| Formula | Space group | Method | Remark | Result |
|---|---|---|---|---|
| W2MoS5Te | Cm | MS1 | - | harmonic mean of the directional hole effective masses 0.869 m0 |
| K4InI5 | I4/m | GAM | - | harmonic mean of the directional hole effective masses 0.746 m0 |
| Ca2CdZn3Te6 | P3m1 | DFT (PBEsol) | - | harmonic mean of the directional hole effective masses 0.295 m0 |
| Cd2YBiO6 | R3 | DFT (PBEsol) | - | harmonic mean of the directional hole effective masses 3.218 m0; Hill-averaged shear modulus G_H 55.00 GPa; Hill-averaged Young's modulus 145.9 GPa; C11 237.4 GPa; C12 126.5 GPa |
| Li2BaSrSb2 | P-3m1 | AM05 | - | harmonic mean of the directional hole effective masses 0.171 m0; Hill-averaged shear modulus G_H 25.41 GPa; Hill-averaged Young's modulus 60.53 GPa; C11 75.20 GPa; C12 12.91 GPa |
| InAlO3 | P2_1/m | DFT (PBEsol) | doubtful | harmonic mean of the directional hole effective masses 1.659 m0 |
| Mg2Cd2SeTe3 | Fmm2 | mBJ | - | harmonic mean of the directional hole effective masses 0.495 m0 |
| Ca5Se4Te | I4/m | r2SCAN+rVV10 | - | harmonic mean of the directional hole effective masses 0.412 m0 |